Simulation summary

compound, symmetry, method, remark, result
HfFe4Ni15, P4/mmm, r2SCAN, -, shear modulus 103 GPa; modulus of elasticity 265 GPa; Poisson coefficient 0.29; mass per unit volume 9.49 g/cm3; bulk modulus of elasticity 208 GPa; A^U 0.68
Mn(NH2)2F2, C2/m, r2SCAN+rVV10 shifted to the HSE06 gap, -, absorption threshold for vertical transitions at α = 1 μm⁻¹ 3.16 eV; calculated energy difference ΔE (absorption onset minus band gap) 0.04 eV; absorption threshold for vertical transitions at α = 10 μm⁻¹ 3.18 eV; direct-transition absorption coefficient α(589 nm) 0.00 per μm; maximum theoretical PV efficiency for a 0.5-micrometer-thick absorber (direct absorption only) 3.0 %
HgCd₄S₅, R3m, r2SCAN+rVV10, -, mean atoms-in-molecules (AIM) basin volume for Hg 25.0 Å³; mean atoms-in-molecules (AIM) basin volume for Cd 20.6 Å³; mean atoms-in-molecules (AIM) basin volume for S 28.8 Å³
Sc₃Ru₃SiP₂, P6̄2m, r2SCAN, "metallic, and in good metals electrons carry most of the heat", K/G 1.70; speed of longitudinal sound waves 7.08 km s⁻¹; sound velocity v_T (shear mode) 4.06 km s⁻¹; average elastic wave velocity v_m 4.51 km s⁻¹; Debye characteristic temperature 544 K; lower limit of lattice thermal conductivity 1.4 W/(m·K)
Ca₅CuIn₄, P4/mmm, r2SCAN, -, Cu 3d electron count per atom (filled states) 9.9; centroid of the occupied Cu 3d PDOS (E_F = 0) -2.51 eV; In 5s electron count per atom (filled states) 1.6; centroid of the occupied In 5s PDOS (E_F = 0) -5.31 eV; In 5p electron count per atom (filled states) 2.8; centroid of the occupied In 5p PDOS (E_F = 0) -1.61 eV
Li₂Tl, Cmcm, r2SCAN, -, R(450 nm) 48 %; R(550 nm) 51 %; R(633 nm) 60 %; R(650 nm) 62 %
VNi₄Pt, P2₁/m, r2SCAN, -, μ_V -0.11 μ_B; μ_Pt 0.09 μ_B
SrLaNi2P2, P-3m1, r2SCAN, -, width of the photon-energy range with hyperbolic dispersion 0.28 eV; avg. Im ε_inter for λ from 800 to 2500 nm 17